Compound & Symmetry & System & Method & Result \\
\hline
Zr$_{2}$N & I4$_{1}$/amd & under biaxial strain of +4.5% in the (001) plane & LDA & density of states within about 0.2 eV of the Fermi energy 0.569 states/eV per atom; energy difference ΔE with respect to the unstrained lattice 65.83 meV atom⁻¹; average in-plane normal stress (+ tensile, − compressive) 13.20 GPa \\
Mo$_{6}$PtAg & Pm$\bar{3}$ & - & PBEsol & density of states within about 0.2 eV of the Fermi energy 0.877 states/eV per atom; isotropic shear modulus μ (Hill approximation) 84.04 GPa; VRH Young's modulus 228.2 GPa; C11 486.5 GPa; C12 157.0 GPa; C44 51.64 GPa \\